Computed values

With r2SCAN+rVV10 on r2SCAN geometries, we obtain for cleavage through a sheet of Rh on Ir sites in the (111) plane of Ir [No. 225] (3.91 Rh per nm² or 1 per 4 primitive cells of the plane, neutral cell, cut between atomic planes 2.22 Å apart) (remark: not checked against measurements) a change in rigid work of separation per Rh atom relative to the pure crystal of -0.01 eV, a peak cohesive stress in unrelaxed cleavage, approximated by the stress at r2SCAN's peak-stress opening of 44.4 GPa and a relative change in cohesive strength vs. the pure crystal (estimated at the r2SCAN peak-stress separation) of -1.5 %.